DFT results

r2SCAN+rVV10//rev-vdW-DF2 predicts that the dissociation of adsorbed CH₂CNHCH₂ into adsorbed CH₂CNHCH and H on the Co/Si-terminated CoSi(100) surface (remark: not checked against measurements; the slab's lower magnetic state isn't used) has a reaction energy relative to isolated adsorbed species, without coadsorbate interactions of 0.02 eV.
rev-vdW-DF2 gives cyclo-CH(SiCl₂)CHCHCHCH/NiSi(111) (Ni/Si termination) (remark: this method missed its lab check) a formation energy relative to HCl(g), SiH₄(g), CH₄(g) and H₂(g) of 1.89 eV.
HISS gives an O vacancy with added H near the interface of orthorhombic Hf0.5Zr0.5O2(100) on amorphous SiO2 (0.3 Å from interface 1, on the orthorhombic Hf₀.₅Zr₀.₅O₂ side) (remark: one site in one model; a metastable level in HSE06; the same calculation in HSE06 missed its lab check) an ε(+1/0) − E_VBM (orthorhombic Hf₀.₅Zr₀.₅O₂) of 5.59 eV.
DD-PBE0 on r2SCAN+rVV10 geometries predicts that the 8-formula-unit perovskite SrHfO₃ cell containing 1 Sc and 1 Nb in place of Hf atoms (lowest-energy arrangement identified, zero stress, space group P1̄) (remark: not checked against measurements) has a computed bandgap energy of 5.07 eV.
PBEsol (partly with r2SCAN force constants) + T-matrix and Boltzmann transport predicts that Mnᵢ in 2H-AlN (defects of charge +1 at 1×10²⁰ cm⁻³, no scattering by free electrons or holes, mean over crystal directions) (remark: the same calculation in r2SCAN missed its lab check on dopants that give free carriers; the defect's scattering is probably a little low) has a phononic thermal conductivity kph at 200 K of 245 W/(m·K), a phononic thermal conductivity kph at 400 K of 128 W/(m·K) and a phononic thermal conductivity kph at 600 K of 88.2 W/(m·K).
r2SCAN+rVV10 predicts that Ga-doped rutile TiO₂ with 1 Ga replacing Ti and 1 interstitial H per 16 formula units (most stable of the configurations tested, unstressed, P1 space group) (remark: not checked against measurements; the rutile cell can't hold a distortion that may lower it) has an average Ti–ligand bond length of 1.950 Å, a minimum Ti bond distance d_min of 1.815 Å, an ECoN(Ti) of 5.9, a greatest distance of any Ti atom from its ideal site of 0.19 Å, an average Ga–ligand bond length of 1.975 Å and a minimum Ga bond distance d_min of 1.947 Å.
HSE06 predicts that wurtzite Al0.75Sc0.25N with Mg on 8.33% of the cation sites and Si on 8.33% of the cation sites (stress-free, one quasi-random Al28Sc12Si4Mg4N48 cell) has a piezoelectrically stiffened longitudinal sound velocity along the c axis of 9.21 km s⁻¹.
PBE0-D3(BJ)//ωB97X-D3(BJ) gives the gas-phase ligand exchange Ir(acac)(CO)2 + Al(CH3)2Cl → IrCl(CO)2 + Al(acac)(CH3)2 (acac: acetylacetonate) (remark: not checked against measurements) an enthalpy of the singlet transition state for step 1 of 2 relative to the separated reactants at 298 K of -44.6 kJ/mol.